With r²SCAN, we obtain for a Ge dopant on an Y site adjacent to a N dopant on an O site in cubic Y2O3 [Ia-3, #206] (defect charge +1, C1 point symmetry) a bond length N-Ge (at the defect) of 1.865 Å and a net spin moment of 1 μB.